Simulation summary

r2SCAN+rVV10 with HSE06 band edges gives interstitial Pd in PdSeO3 [P21/m] a (1−/0) defect level below the bottom of the conduction band of 0.33 eV, a (2−/1−) defect level above the top of the valence band of 2.78 eV and a (2−/1−) defect level below the bottom of the conduction band of 0.06 eV.
r2SCAN with HSE06 band edges gives Cl on O's site in HfV2O7 [Pa-3] (site 24d at 0.06 0.7 0.41) (remark: further charges may be stable) a (0/1+) defect level below the bottom of the conduction band of 0.83 eV.
DD-RSH-CAM gives an O-site vacancy (V<sub>O</sub>) in tetragonal Sr<sub>2</sub>MgWO<sub>6</sub> (8h site at (0.22, 0.29, 0)) (remark: further charges may be stable) a (0/1+) defect level below the bottom of the conduction band of 1.25 eV.
r2SCAN with HSE06 band edges predicts that an O-on-P antisite (O<sub>P</sub>) in Ba<sub>3</sub>(BO<sub>3</sub>)P [P6<sub>3</sub>/mmc] has a (1−/0) defect level below the bottom of the conduction band of 0.31 eV.
r2SCAN with HSE06 band edges gives La on Ca's site in KCaF3 [Pnma] a (1−/0) defect level below the bottom of the conduction band of 0.23 eV.
DD-RSH-CAM gives a Cl substitutional on O (Cl<sub>O</sub>) in h-BaTiO<sub>3</sub> (6h site at (0.52, 0.04, 0.25)) (remark: further charges may be stable; The perfect crystal gains by a distortion that a defect or a carrier set off in another calculation, so it is probably unstable at 0 K, and these numbers are for the undistorted form) a (0/1+) defect level below the bottom of the conduction band of 0.29 eV.
r2SCAN with HSE06 band edges gives a Ti-on-Na antisite (Ti<sub>Na</sub>) in CsNaTiO<sub>3</sub> [Cmcm] a (1−/0) defect level below the bottom of the conduction band of 0.37 eV.
r2SCAN with HSE06 band edges predicts that Fe on Mg's site in Mg2GaSbN4 [Pmn21] has a (0/1+) defect level below the bottom of the conduction band of 0.35 eV.
r2SCAN with HSE06 band edges predicts that a Ge substitutional on B (Ge<sub>B</sub>) in gamma-LiBO<sub>2</sub> has a (3−/2−) defect level below the bottom of the conduction band of 0.42 eV.
HSE06 hybrid DFT predicts that a P substitutional on Ga (P<sub>Ga</sub>) in InGaZnO<sub>4</sub> glass (average over sites) (remark: this method failed its lab check; a learned potential made the glass; only 2 of 6 sites gave a value) has a (0/1+) defect level below the bottom of the conduction band of -0.14 eV.
r2SCAN with HSE06 band edges predicts that a Co substitutional on Zn (Co<sub>Zn</sub>) in BaZnAsF [P4/nmm] has a (1−/0) defect level below the bottom of the conduction band of 0.05 eV.
r2SCAN with HSE06 band edges gives a native vanadium interstitial in β-AgVO<sub>3</sub> [Cm] a (0/1+) defect level below the bottom of the conduction band of 0.73 eV.
r2SCAN with HSE06 band edges predicts that a native Lu interstitial (Lu<sub>i</sub>) in Lu<sub>3</sub>B<sub>5</sub>O<sub>12</sub> [Pmna] has a (1−/0) defect level below the bottom of the conduction band of 0.37 eV.
r2SCAN with HSE06 band edges gives a Ti substitutional on Al (Ti<sub>Al</sub>) in langasite-type Ca<sub>3</sub>Al<sub>3</sub>NbSi<sub>2</sub>O<sub>14</sub> a (1−/0) defect level below the bottom of the conduction band of 0.62 eV.
DD-RSH-CAM predicts that an O-site vacancy (V<sub>O</sub>) in ordered LiTa<sub>0.75</sub>Nb<sub>0.25</sub>O<sub>3</sub> [R3] (at (0.05, 0.34, 0.61) on the 9b Wyckoff position) (remark: further charges may be stable) has a (0/1+) defect level below the bottom of the conduction band of 1.33 eV.
r2SCAN+rVV10 with HSE06 band edges predicts that a Nb substitutional on Hf (Nb<sub>Hf</sub>) in HfMo<sub>2</sub>O<sub>8</sub> [P-31c] (Wyckoff position 4f (1/3, 2/3, 0.03)) has a (0/1+) defect level below the bottom of the conduction band of 1.00 eV and a (1−/0) defect level below the bottom of the conduction band of 0.37 eV.
DD-RSH-CAM predicts that V on Sn's site in K4SnO4 [P-1] (remark: further charges may be stable) has a (0/1+) defect level below the bottom of the conduction band of 1.71 eV.
r2SCAN with HSE06 band edges predicts that a Nb-on-Sc antisite (Nb<sub>Sc</sub>) in Sc<sub>11</sub>Nb<sub>3</sub>O<sub>24</sub> [P1] (1a (0.18, 0.36, 0.88)) (remark: further charges may be stable) has a (1+/2+) defect level below the bottom of the conduction band of 0.92 eV.
DD-RSH-CAM predicts that Nb on Ga's site in GaNbO4 [C2/m] has a (2−/1−) defect level below the bottom of the conduction band of 0.83 eV.
r2SCAN with HSE06 band edges gives a native Y interstitial (Y<sub>i</sub>) in A-type Y<sub>2</sub>O<sub>3</sub> [P-3m1] a (1−/0) defect level below the bottom of the conduction band of 0.18 eV.
r2SCAN+rVV10 with HSE06 band edges predicts that a Ru substitutional on B (Ru<sub>B</sub>) in h-BN has a (3−/2−) defect level below the bottom of the conduction band of 0.03 eV.
r2SCAN with HSE06 band edges predicts that a Cl substitutional on O (Cl<sub>O</sub>) in In<sub>6</sub>WO<sub>12</sub> [R-3] (18f site at (0.02, 0.18, 0.88)) (remark: further charges may be stable) has a (0/1+) defect level below the bottom of the conduction band of 0.06 eV.
HSE06 hybrid DFT predicts that a native Sr interstitial (Sr<sub>i</sub>) in SrZrF<sub>6</sub> [Cmme] (remark: further charges may be stable) has a (0/1+) defect level below the bottom of the conduction band of 0.91 eV.
r2SCAN with HSE06 band edges gives a Cl substitutional on O (Cl<sub>O</sub>) in LuNbO<sub>4</sub> [P2/c] (on the 4g position, fractional coordinates 0.25, 0.07, 0.59) (remark: further charges may be stable) a (0/1+) defect level below the bottom of the conduction band of 0.87 eV.
r2SCAN with HSE06 band edges predicts that a Ce substitutional on Na (Ce<sub>Na</sub>) in Na<sub>3</sub>SbO<sub>3</sub> [I-43m] has a (2−/1−) defect level below the bottom of the conduction band of 0.13 eV.
DD-RSH-CAM gives a Cl substitutional on S (Cl<sub>S</sub>) in InSbS [C2/m] (remark: further charges may be stable) a (1−/1+) defect level below the bottom of the conduction band of 0.32 eV.
r2SCAN with HSE06 band edges gives N vacancy in La5O2NS4 [C2/m] (remark: further charges may be stable) a (1+/2+) defect level below the bottom of the conduction band of 0.36 eV.
r2SCAN with HSE06 band edges gives a native Ti interstitial (Ti<sub>i</sub>) in anatase TiO<sub>2</sub> (remark: further charges may be stable) a (3+/4+) defect level below the bottom of the conduction band of 0.28 eV.
r2SCAN with HSE06 band edges gives Fe on Mg's site in Ba3MgTa2O9 [P-3m1] (remark: further charges may be stable) a (1−/0) defect level below the bottom of the conduction band of 0.36 eV.
r2SCAN with HSE06 band edges predicts that an O-site vacancy (V<sub>O</sub>) in Ca<sub>4</sub>Nb<sub>2</sub>O<sub>9</sub> [P2<sub>1</sub>/c] (crystallographic site 4e, x/a = 0.48, y/b = 0.21, z/c = 0.22) (remark: further charges may be stable) has a (1+/2+) defect level below the bottom of the conduction band of 1.01 eV and a (0/1+) defect level below the bottom of the conduction band of 0.53 eV.
r2SCAN with HSE06 band edges gives a native Si interstitial (Si<sub>i</sub>) in chalcopyrite ZnSiAs<sub>2</sub> a (2−/1−) defect level below the bottom of the conduction band of 0.08 eV.
r2SCAN with HSE06 band edges gives a native O interstitial (O<sub>i</sub>) in AuAsO<sub>4</sub> [C2/c] a (1−/0) defect level below the bottom of the conduction band of 0.76 eV.